Calculations on a Ce-on-La substitution in amorphous La2Si2O7 (site-averaged) with HSE (remark: this method failed its lab check; a learned potential made the glass; only 1 of 6 sites gave a value) yield an effective correlation energy U_eff at q = 0 of 4.17 eV.

Calculations on an O-site vacancy in amorphous Al2MgO4 (site-averaged) with HSE (remark: this method failed its lab check; a learned potential made the glass) yield an effective correlation energy U_eff at q = +1 of -0.61 eV, an effective correlation energy U_eff at q = 0 of 2.07 eV and an effective correlation energy U_eff at q = -1 of -0.24 eV.

With HSE, we obtain for a C interstitial defect in amorphous SrTiO3 (site-averaged) (remark: this method failed its lab check; a learned potential made the glass; only 3 of 6 sites gave a value) an effective correlation energy U_eff at q = +3 of -1.79 eV and an effective correlation energy U_eff at q = +2 of 2.10 eV.

Calculations on a Ti-on-Zr substitution in amorphous ZrO2 (site-averaged) with HSE (remark: this method failed its lab check; a learned potential made the glass) yield an effective correlation energy U_eff at q = -1 of 1.23 eV.

Calculations on holes trapped by the film itself in amorphous Ta2O5 (site-averaged) with HSE (remark: this method failed its lab check; a learned potential made the glass) yield an effective correlation energy U_eff at q = +1 of -0.87 eV.

Calculations on a N-on-O substitution in amorphous GeO2 (site-averaged) with HSE (remark: this method failed its lab check; a learned potential made the glass) yield an effective correlation energy U_eff at q = 0 of 1.62 eV.

Calculations on a H-on-O substitution in amorphous Si4N2O5 (site-averaged) with HSE (remark: this method failed its lab check in oxides; a learned potential made the glass; HSE06 spreads holes too much in silica) yield an effective correlation energy U_eff at q = 0 of 0.37 eV.

With HSE, we obtain for a Ru interstitial defect in amorphous HfSiO4 (site-averaged) (remark: this method failed its lab check; a learned potential made the glass) an effective correlation energy U_eff at q = +2 of 1.38 eV and an effective correlation energy U_eff at q = +1 of 0.69 eV.

Calculations on a Si-on-Al substitution in amorphous AlN (site-averaged) with HSE (remark: this method failed its lab check in oxides; a learned potential made the glass; only 2 of 6 sites gave a value) yield an effective correlation energy U_eff at q = 0 of -1.03 eV.

Calculations on a B interstitial defect in amorphous Al2HfO5 (site-averaged) with HSE (remark: this method failed its lab check; a learned potential made the glass) yield an effective correlation energy U_eff at q = +2 of -1.10 eV.

Calculations on a Hf-on-Y substitution in amorphous Y2O3 (site-averaged) with HSE (remark: this method failed its lab check; a learned potential made the glass; only 3 of 6 sites gave a value) yield an effective correlation energy U_eff at q = 0 of 0.02 eV.

Calculations on a Cl-on-N substitution in amorphous Si2N2O (site-averaged) with HSE (remark: this method failed its lab check in oxides; a learned potential made the glass; only 2 of 6 sites gave a value) yield an effective correlation energy U_eff at q = +1 of -1.34 eV and an effective correlation energy U_eff at q = 0 of 2.43 eV.

Calculations on a H-on-O substitution in amorphous Al3NO3 (site-averaged) with HSE (remark: this method failed its lab check in oxides; a learned potential made the glass) yield an effective correlation energy U_eff at q = 0 of -0.74 eV.

With HSE, we obtain for a Cl-on-O substitution in amorphous ZrSiO4 (site-averaged) (remark: this method failed its lab check; a learned potential made the glass; only 2 of 6 sites gave a value) an effective correlation energy U_eff at q = 0 of -0.91 eV.

With HSE, we obtain for holes trapped by the film itself in amorphous As2Se3 (site-averaged) (remark: this method missed its lab check; a learned potential made the glass) an effective correlation energy U_eff at q = +1 of -0.34 eV.

Calculations on interstitial Br in amorphous SiO2 (mean over sites) with HSE (remark: this method failed its lab check; a learned potential made the glass; HSE06 spreads holes too much in silica) yield an effective correlation energy U_eff at q = 0 of 2.19 eV.